First-principles data

## orthorhombic AgCNS, Ge-on-S substitution, 1 of 8 replaced
DFT-PBEsol results
substitution energy: 1.93 eV

## WC-type ruthenium monoboride, Pt-on-Ru substitution, 1 of 18 replaced
MACE-MPA-0 (machine-learned potential) results
substitution energy: 0.26 eV

## ordered HgS0.4Te0.6 (I-4m2), As-on-S substitution, 1 of 10 replaced
DFT-HSE06 results
remark: doubtful: it includes the strain energy of another functional's geometry
substitution energy: 1.20 eV

## Mg2ScBiO6 (R3), Sn-on-Bi substitution, 1 of 4 replaced
DFT-PBEsol results
substitution energy: -0.57 eV

## chalcopyrite cadmium tin arsenide, Bi-on-Cd substitution, 1 of 8 replaced
DFT-r2SCAN results
substitution energy: 1.90 eV

## MoSi2-type Au2Al, Ga-on-Al substitution, 1 of 16 replaced
DFT-PBEsol results
substitution energy: 0.75 eV

## stibnite (antimony trisulfide), Re-on-Sb substitution (5-fold site), 1 of 16 replaced
rVV10 results
substitution energy: 1.92 eV

## ordered PbS0.125Te0.875 (P-1), Sn-on-Pb substitution (site 2 of 4), 1 of 16 replaced
AM05 results
remark: doubtful: it includes the strain energy of another functional's geometry
substitution energy: 0.28 eV

## MgZn3SSe3 (Cm), Sb substituting for Mg, 1 in 4
r²SCAN+rVV10 results
substitution energy: 4.56 eV

## Ba3ScTi2O9 (P-3m1), Zr-on-Ti substitution, 1 of 4 replaced
PET-OMat-S (machine-learned potential) results
substitution energy: -0.92 eV

## ordered Cd0.25Hg0.25Zn0.5Te (R3m), Ag-on-Zn substitution (site 2 of 2), 1 of 8 replaced
DFT-r2SCAN results
substitution energy: 1.21 eV

## Co3Ga (Fm-3m), Ir-on-Co substitution (next to 8 Co), 1 of 24 replaced
DFT-PBEsol results
substitution energy: 0.45 eV

## Cu2HgSnSTe3 (Cm), Cd substituting for Hg, 1 in 4
WC results
remark: doubtful: it includes the strain energy of another functional's geometry
substitution energy: -0.38 eV

## SrCa2LaIr (P2/m), Fe-on-Ir substitution, 1 of 6 replaced
DFT-r2SCAN results
substitution energy: 2.55 eV

## Ta2NbCN2 (Cm), W-on-Ta substitution (site 2 of 4), 1 of 12 replaced
PET-OMAD-S (machine-learned potential) results
substitution energy: 0.49 eV

## Cu3SbSe4 (Pmn21), P substituting for Se (site 1 of 3), 1 in 16
r²SCAN+SOC results
remark: doubtful: it includes the strain energy of another functional's geometry
substitution energy: 0.58 eV

## SrAu2ZnGa (I-4m2), Cd-on-Ga substitution, 1 of 5 replaced
r²SCAN+SOC results
substitution energy: 0.34 eV

## CaGaAlS4 (C2/c), Sn substituting for Ga, 1 in 6
DFT-r2SCAN results
substitution energy: 1.70 eV

## Ruddlesden–Popper Sr3Ti2O7 (I4/mmm), S substituting for O (site 1 of 3), 1 in 28
r²SCAN+rVV10 results
substitution energy: 4.19 eV

## Cu2ZnSnS4 (I-42m), Ca substituting for Zn, 1 in 4
MS-B86bl results
remark: doubtful: it includes the strain energy of another functional's geometry
substitution energy: -1.91 eV

## ordered Ge0.5Si0.5O2 (I-4), Sn-on-Ge substitution, 1 of 5 replaced
DFT-PBEsol results
substitution energy: 0.99 eV

## chalcopyrite cadmium germanium arsenide, Mo-on-Cd substitution, 1 of 8 replaced
AM05 results
remark: doubtful: it includes the strain energy of another functional's geometry
substitution energy: 2.10 eV

## V4SiSb2 (C2/c), Ga-on-Si substitution, 1 of 4 replaced
vdW-DF2 results
remark: doubtful: it includes the strain energy of another functional's geometry
substitution energy: 1.07 eV

## SrPtAu11 (P-1), Cu-on-Au substitution (next to 11 Au, 1 Pt and 1 Sr), 1 of 22 replaced
DFT-r2SCAN results
substitution energy: 0.18 eV